First-principles data

r2SCAN+rVV10 predicts that the etch step HF(g) → F (on 1 W) + H (on 1 O) (HF splitting its H-F bond, starting over W and O) on pristine monoclinic WO3(001) (lateral cell area of 1.08 nm²) has an interatomic F-H distance in the activated complex (bond cleaved by the reaction) of 1.19 Å and a lower bound on ν‡, the imaginary frequency at the saddle point of 699 1/cm. r2SCAN+rVV10 predicts that the reaction F* + H* → HF(g) (recombinative desorption) at the two atoms of one dimer (Ge-F and Ge-H) on clean Si(001)-(2×1) apart from the reaction site (2.36 nm² slab cell) has a d(F–H) at the TS (bond formed) of 1.24 Å, a R(Ge-H) in the transition-state geometry, bond broken of 1.80 Å, a R(Ge-F) in the transition-state geometry, bond broken of 2.00 Å and a lower bound on the imaginary vibrational wavenumber of the transition state of 1096 1/cm. r2SCAN+rVV10 predicts that the etch step HF(g) → F (on 1 Ir) + H (on 1 Ir) (HF breaking its H-F bond) on Ir(111) at zero adsorbate coverage (lateral cell area of 1.02 nm²) has an interatomic F-H distance in the activated complex (bond cleaved by the reaction) of 1.31 Å and a lower bound on ν‡, the imaginary frequency at the saddle point of 1038 1/cm. r2SCAN+rVV10 gives the etch step HF(g) → F (on 1 Zr) + H (on 1 O) (HF splitting its H-F bond, starting over Zr and O) on fluorinated monoclinic ZrO2(-111), with 18.0 F per nm² (periodic slab with a lateral area of 1.33 nm²) (remark: the surface is metastable, as it has a lower form) a fluorine–hydrogen separation in the transition state for the bond that breaks of 1.46 Å.